DFT results

Ag3AlO4 (P-43n, #218) | DFT (r2SCAN) | incompressibility: 130 GPa
TiTaNbMo2Tc2 (Pnma, #62) | DFT (r2SCAN) | incompressibility: 241 GPa
Pd2Cu8AgAu13 (P4mm, #99) | DFT (r2SCAN) | incompressibility: 155 GPa
NaLi5MgTe4 (Cmcm, #63) | r2SCAN+rVV10 | incompressibility: 26 GPa
Sc4Os3In (Cmmm, #65) | DFT (r2SCAN) | incompressibility: 144 GPa
Ca2Cu6Pt7AuO24 (P-1, #2) | r2SCAN+U | incompressibility: 212 GPa
WMoO6 (P-6, #174) | DFT (r2SCAN) | incompressibility: 44 GPa
PtGeTe (Pca2_1, #29) | r2SCAN+rVV10 | incompressibility: 125 GPa
LiAl3As2Se2 (P-4m2, #115) | r2SCAN+rVV10 | incompressibility: 56 GPa
Hf2Si (I4/mcm) | DFT (r2SCAN) | incompressibility: 148 GPa
Nb3P2N2 (P-6m2, #187) | DFT (r2SCAN) | incompressibility: 229 GPa
Cd(OH)Cl (P-3m1, #164) | DFT (r2SCAN) | incompressibility: 23 GPa
YWSbO6 (P2/c, #13) | DFT (r2SCAN) | incompressibility: 51 GPa
Tl7HgRu8O28 (R-3m) | DFT (r2SCAN) | incompressibility: 172 GPa
CeZr2N4 (C2/m) | DFT (r2SCAN) | incompressibility: 197 GPa
Mg2CdF6 (P4_2/mnm, #136) | DFT-PBEsol | incompressibility: 93 GPa